Simulation summary

Task: estimate the SCAN result for trigonal W2PtCo2Si4 (P3m1).
Answer: DOS within ~0.2 eV of EF 0.503 states/eV per atom

Task: estimate the r2SCAN result for orthorhombic Fe2CoNiB4 (Amm2) (-0.5% biaxial strain in the (010) plane).
Answer: DOS within ~0.2 eV of EF 0.334 states/eV per atom, spin polarisation near the Fermi level 24.62 % and largest atomic spin magnetic moment 1.273 μ_B

Q: What does vdW-DF3-opt1 give for tetragonal VAs2 (I4/mmm)?
A: The DOS within ~0.2 eV of EF is 0.651 states/eV per atom, the average Fermi velocity is 5.442 10⁵ m/s, the arithmetic mean of the Voigt and Reuss shear moduli is 44.05 GPa, the polycrystalline Young's modulus (Hill) is 114.3 GPa, the elastic stiffness constant C11 is 242.4 GPa and the elastic stiffness constant C12 is 73.62 GPa.

Task: estimate the PBEsol result for Nb6MoRu (I4/mmm) (+1.2% shear strain between [110] and [001]).
Answer: DOS within ~0.2 eV of EF 0.629 states/eV per atom, ΔE vs. the undeformed cell 0.560 meV per atom and shearing stress (τ) 0.938 GPa

Task: estimate the r2SCAN result for tetragonal CrCo4Ga3 (P4/mmm).
Answer: DOS within ~0.2 eV of EF 0.398 states/eV per atom, spin polarisation near the Fermi level 54.88 % and largest atomic spin magnetic moment 1.793 μ_B

Task: estimate the r2SCAN result for tetragonal Nb2Fe2In (P4/mbm).
Answer: DOS within ~0.2 eV of EF 0.761 states/eV per atom

Q: What does PBEsol give for tetragonal HfPd (P4/nmm)?
A: The DOS within ~0.2 eV of EF is 0.828 states/eV per atom and the average Fermi velocity is 2.755 10⁵ m/s.

Task: estimate the r2SCAN+rVV10 result for tetragonal Co2PtNi (P4/mmm).
Answer: DOS within ~0.2 eV of EF 0.751 states/eV per atom, average Fermi velocity 4.049 10⁵ m/s, spin polarisation near the Fermi level -60.24 % and largest atomic spin magnetic moment 2.040 μ_B

Q: What does r2SCAN give for PtNi2In4 (R-3m) (-1.5% uniaxial strain along [0001])?
A: The DOS within ~0.2 eV of EF is 0.556 states/eV per atom, the ΔE vs. the undeformed cell is 0.743 meV per atom and the σ_uniaxial (tensile > 0) is -0.599 GPa.

Task: estimate the BEEF-vdW result for cubic CrCo3 (Pm-3m).
Answer: DOS within ~0.2 eV of EF 1.605 states/eV per atom, average Fermi velocity 1.923 10⁵ m/s, arithmetic mean of the Voigt and Reuss shear moduli 148.7 GPa, polycrystalline Young's modulus (Hill) 372.5 GPa, elastic stiffness constant C11 390.9 GPa and elastic stiffness constant C12 181.3 GPa

Task: estimate the WC result for cubic CmPt2 (Fd-3m) (at 12 GPa).
Answer: DOS within ~0.2 eV of EF 0.493 states/eV per atom, spin polarisation near the Fermi level -12.50 % and largest atomic spin magnetic moment 6.608 μ_B

Task: estimate the PBEsol result for tetragonal RhAl2Cu2 (P4/m).
Answer: DOS within ~0.2 eV of EF 0.401 states/eV per atom